DFT results

DFT (r2SCAN) run on MnFe₅Co₂ in Pmmm, #47, cell parameters taken from MnFe₅Pd₂ finished: net magnetization = 2.65 μB per atom